Compound & Symmetry & System & Theory & Remark & Result & expt. \\
\hline
tetragonal NbRhPtCu intermetallic & I-4m2 & (100)-oriented surface, 7.8 Å film & PET-MAD-S 1.6 (machine-learned potential) & - & surface energy 2.52 J/m2 & - \\
tetragonal strontium cobalt silicide SrCoSi (100) surface & P4/nmm & 5.8 Å film & r2SCAN+rVV10 & - & density of states within about 0.2 eV of the Fermi level 0.739 states/eV per atom & - \\
α-silver gallium oxide & - & Au_Ga defect, 1 in 7 & r2SCAN+rVV10 & - & net spin moment of the cell 2 μB; largest spin moment on one atom 0.855 μB & - \\
rhombohedral Ti3NbC2N2 & R3m & Si_C defect (next to 6 Ti), 1 in 8 & hybrid DFT (HSE06) & - & substitution energy 4.08 eV & - \\
A15 triniobium aluminide & Pm-3n & - & DFT (r2SCAN) & - & lattice constant a 5.179 Å & a = 5.187 Å (A15, pressed powder fired in helium) \\
tetragonal Sc4CNO2 & I4/mmm & Bi_Sc defect (next to 1 C, 1 N and 4 O), 1 in 16 & DFT-PBEsol & - & density of states within about 0.4 eV of the Fermi level 0.248 states/eV per atom & - \\
orthorhombic Sc2PtPdGa4 intermetallic & Amm2 & - & DFT-PBEsol & - & density of states within about 0.2 eV of the Fermi level 0.386 states/eV per atom; shear modulus (Hill average) 55.48 GPa; Young's modulus (Hill average) 145.1 GPa; Poisson's ratio (Hill average) 0.307; longitudinal speed of sound in a polycrystal 4.866 km/s; transverse speed of sound in a polycrystal 2.566 km/s & - \\
tetragonal strontium magnesium gold germanide Sr2MgAu4Ge3 & P-4m2 & neutral O_i defect, 30-atom cell & DFT (LDA) & - & density of states within about 0.4 eV of the Fermi level 0.375 states/eV per atom & - \\
orthorhombic Be8HfZr3 intermetallic & Fmmm & - & hybrid DFT (HSE06) & - & volume 13.4 Å³/atom & - \\
rhombohedral InAl4As4Sb & R3m & - & DFT (r2SCAN) & - & computed widest gap near the Fermi level 1.046 eV; computed gap between filled and empty levels 1.046 eV & - \\
cubic Nb2MoRu intermetallic & Fm-3m & W_Mo defect, 1 in 8 & r2SCAN+rVV10 & - & substitution energy 0.35 eV & - \\
cubic manganese chromium cobalt germanide Mn7CrCo4Ge4 & P-43m & - & DFT-PBEsol & doubtful & volume 11.3 Å³/atom & - \\
CaMg6Y2 & P6/mmm & (11-20) surface, 13.5 Å film & hybrid DFT (HSE06) & - & work function 3.70 eV & - \\
Y7Co2Te2 & Imm2 & S substituting for Te (8-fold site), 1 in 6 & DFT (r2SCAN) & - & substitution energy -0.73 eV & - \\
trigonal Y3Pd2Cu intermetallic & P-3m1 & Ag_Pd defect (site 3 of 3), 1 in 12 & hybrid DFT (HSE06) & - & density of states within about 0.4 eV of the Fermi level 0.554 states/eV per atom & - \\
orthorhombic lanthanum zinc oxide La3ZnO & Imma & neutral V_O defect, 30-atom cell & DFT (r2SCAN) & - & mean outward shift of the defect site's first shell of neighbours 0.043 Å; largest shift of a host atom 0.228 Å & - \\
trigonal GeSb4STe6 & P-3m1 & Bi_Sb defect (next to 6 Te), 1 in 12 & rVV10 & - & substitution energy -0.23 eV & - \\
hexagonal calcium copper antimonide CaCuSb (11-20) surface & P63/mmc & 6.6 Å film & MACE-MPA-0 (machine-learned potential) & - & surface energy 0.85 J/m2 & - \\
orthorhombic zirconium monogermanide & Cmcm & - & DFT-PBEsol & - & density of states within about 0.4 eV of the Fermi level 0.373 states/eV per atom & - \\
Pb2STe & R3m & (11-20) surface, 10.6 Å film & hybrid DFT (HSE06) & - & computed smallest direct gap 1.858 eV & - \\
monoclinic mercury aluminum gallium selenide HgAlGaSe2 & C2/m & - & DFT (r2SCAN) & - & volume 27.9 Å³/atom & - \\
ilmenite-type zinc metatitanate & - & Au_Zn defect, 1 in 8 & hybrid DFT (HSE06) & - & computed gap between filled and empty levels 1.893 eV; net spin moment of the cell 1 μB; largest spin moment on one atom 0.546 μB & - \\
hexagonal strontium silver phosphide SrAgP & P63/mmc & - & DFT-PBEsol & - & computed band gap 0.21 eV & - \\
tetragonal lead tin telluride Pb4SnTe5 (110) surface & I4/mmm & 9.6 Å film & hybrid DFT (HSE06) & - & ionization energy 4.63 eV & - \\
tetragonal Sc2HfIr3 intermetallic & P4/mmm & (101)-oriented surface, 11.9 Å film & DFT (r2SCAN) & - & density of states within about 0.2 eV of the Fermi level 0.455 states/eV per atom & - \\
tetragonal Sc5Zn4Al intermetallic & P4/mmm & (110)-oriented surface, 9.3 Å film & hybrid DFT (HSE06) & - & density of states within about 0.2 eV of the Fermi level 0.858 states/eV per atom & - \\
tetragonal La2BiSbTe2 & P-4m2 & - & HSE12 & - & computed gap between filled and empty levels 0.113 eV & - \\
orthorhombic BaCo2Ga5 intermetallic & Immm & (010)-oriented surface, 13.7 Å film & hybrid DFT (HSE06) & - & computed band gap 0.00 eV & - \\
Nb4CrN5 & I4/m & (001) surface, 4.3 Å film & hybrid DFT (HSE06) & - & computed band gap 0.00 eV & - \\
Hf5ZrFeSn2 & Amm2 & - & vdW-DF3-opt1 & doubtful: it includes the strain energy of another functional's geometry & energy of mixing from Zr6FeSn2 and Hf6FeSn2 in the P-62m structure 11.81 meV/atom & - \\
Na2LiAu3 & P63/mmc & Ag substituting for Na, 1 in 12 & optB88-vdW & - & density of states within about 0.4 eV of the Fermi level 0.246 states/eV per atom & - \\
wolframite-type gallium tantalate & P2/c & Li_Ga defect, 1 in 4 & BEEF-vdW & - & net spin moment of the cell 2 μB; largest spin moment on one atom 0.277 μB & - \\